DFT results

1. Ti₂Nb₃O₁₉P₃ [P2/c]: r2SCAN bulk modulus K 117 GPa